formula & symmetry & theory & E_form [eV atom⁻¹] \\
\hline
trigonal zirconium tantalum carbide (ZrTa₅C₄) & P3m1, trigonal & PET-OMAD-S (machine-learned potential) & -0.5 \\
monoclinic In₃Ga₃Se₄Te₂ & Cm, monoclinic & PET-MAD-S 1.6+D3(BJ) (machine-learned potential) & -0.6 \\